Calculated properties

When Hf3ZrN2 (space group Amm2) is calculated with GGA-PBE, the lattice parameter a is 3.273 Å, the unit cell dimension b is 7.568 Å, the cell length c is 7.621 Å, the ρ is 11.52 g/cc and the avg. NN distance rNN is 2.243 Å. We ran r²SCAN on Sn7Si (space group P3m1) and found that its atomic volume is 33.3 Å³/atom.